Calculated properties

trigonal Zr$_{3}$Nb$_{2}$WN$_{6}$ (space group P3m1, #156) was studied in DFT-r2SCAN, where its electronic DOS in a window of about ±0.4 eV centered on the Fermi energy equals 0.337 states/eV per atom. monoclinic VAu$_{5}$ (space group P2/m, #10) (+1.5% biaxial strain in the (001) plane) was studied in LDA (VWN), where its electronic DOS in a window of about ±0.4 eV centered on the Fermi energy equals 0.760 states/eV per atom and its maximum atom-resolved spin moment equals 2.245 Bohr magnetons. orthorhombic Ba$_{2}$Zn$_{4}$Al$_{2}$SiGe (space group Amm2, #38) was studied in r2SCAN+SOC, where its electronic DOS in a window of about ±0.4 eV centered on the Fermi energy equals 0.316 states/eV per atom and its mixing energy relative to BaZn$_{2}$AlGe and BaZn$_{2}$AlSi in the I4mm structure equals -1.233 meV/atom. SnZr3STe7 (space group P3m1) (-2.4% biaxial strain in the (0001) plane) was studied in rVV10, where its electronic DOS in a window of about ±0.4 eV centered on the Fermi energy equals 0.441 states/eV per atom, its strain energy equals 9.368 meV/atom and its mean biaxial stress (tension positive) equals -1.893 GPa. HfCu3Se3S (space group R3m) was studied in r2SCAN+SOC, where its electronic DOS in a window of about ±0.4 eV centered on the Fermi energy equals 0.684 states/eV per atom and its mixing energy relative to HfCu$_{3}$S$_{4}$ and HfCu$_{3}$Se$_{4}$ in the P-43m structure equals -3.229 meV/atom. Within DFT-r2SCAN, orthorhombic YMnFeAl$_{2}$C (space group Pmmm, #47) (remark: doubtful: the cell isn't fully relaxed) is found to have an electronic DOS in a window of about ±0.4 eV centered on the Fermi energy of 0.550 states/eV per atom, a DOS spin polarization near E$_{F}$ of 2.96 %, a maximum atom-resolved spin moment of 2.083 Bohr magnetons and a mixing energy relative to YMn$_{2}$Al$_{2}$C and YFe$_{2}$Al$_{2}$C in the P4/mmm structure of 11.31 meV/atom. Within DFT (LDA), monoclinic Ni$_{3}$Cu$_{2}$Ga (space group P2/m, #10) is found to have an electronic DOS in a window of about ±0.4 eV centered on the Fermi energy of 0.721 states/eV per atom. tetragonal Ca$_{6}$AgAuIn$_{4}$ (space group I4/mmm, #139) was studied in HSEsol, where its electronic DOS in a window of about ±0.4 eV centered on the Fermi energy equals 0.429 states/eV per atom. TiMo3Se2Te6 (space group P3m1) (-2% uniaxial strain along [1-100]) was studied in optB88-vdW, where its electronic DOS in a window of about ±0.4 eV centered on the Fermi energy equals 0.357 states/eV per atom. Within DFT-HSE06, cubic CrPdNi$_{4}$ (space group F-43m, #216) (remark: not the ground state) is found to have an electronic DOS in a window of about ±0.4 eV centered on the Fermi energy of 0.462 states/eV per atom, a DOS spin polarization near E$_{F}$ of -36.62 % and a maximum atom-resolved spin moment of 3.868 Bohr magnetons. Within DFT-HSE06, monoclinic HgGaAsTe (space group Cm, #8) is found to have an electronic DOS in a window of about ±0.4 eV centered on the Fermi energy of 0.054 states/eV per atom. NiPdSi4 (space group P4/mmm) was studied in r2SCAN+rVV10, where its electronic DOS in a window of about ±0.4 eV centered on the Fermi energy equals 0.273 states/eV per atom. Within TPSS, orthorhombic NiRh$_{3}$Al$_{6}$ (space group Amm2, #38) is found to have an electronic DOS in a window of about ±0.4 eV centered on the Fermi energy of 0.420 states/eV per atom. Within MGGAC, tetragonal Ti$_{5}$SnIn$_{2}$O$_{2}$ (space group I4/mmm, #139) is found to have an electronic DOS in a window of about ±0.4 eV centered on the Fermi energy of 0.797 states/eV per atom. Within DFT-r2SCAN, ZrVGe (space group I4/mmm) is found to have an electronic DOS in a window of about ±0.4 eV centered on the Fermi energy of 0.577 states/eV per atom. Within DFT-HSE06, tetragonal Co$_{5}$NiAl$_{2}$ (space group I4/mmm, #139) is found to have an electronic DOS in a window of about ±0.4 eV centered on the Fermi energy of 0.316 states/eV per atom, a DOS spin polarization near E$_{F}$ of -14.16 %, a G$_{VRH}$ of 43.14 GPa, a VRH Young's modulus of 118.4 GPa, a largest normal-mode wavenumber at the simulation cell's Brillouin-zone center of 357.7 cm-1 and a maximum atom-resolved spin moment of 1.756 Bohr magnetons.